3C-SiC (space group F-43m), Re on C's site, charge +1, 2 unpaired electrons, Re relaxed off the site, no free-carrier scattering
functional: PBEsol (partly with r2SCAN force constants) + T-matrix and Boltzmann transport
remark: the same calculation in r2SCAN missed its lab check on dopants that give free carriers; the defect's scattering is probably a little low; leaves out scattering by the defect's spin or reorientation; from a small supercell, whose images affect the defect strongly
number density of defects degrading the 300 K lattice thermal conductivity by 10%: 1.1e+18 cm^-3
number density of defects degrading the 300 K lattice thermal conductivity by 50%: 2.2e+19 cm^-3